DFT results

Calculations on magnesium impurity at the CSL Σ3 (112)[1-10] symmetric tilt boundary in face-centred cubic iridium (areal solute density 1/0.72 nm⁻²) with DFT (PBEsol) (remark: the same calculation in r2SCAN missed its lab check) yield a min E_seg vs. substitutional solute in bulk Ir (E_seg < 0: segregation favored) of -0.09 eV.